compound, space group, functional, hole effective mass along a [m_0]
C6H9ClCuN2O4, P-1, r²SCAN+rVV10, 1.4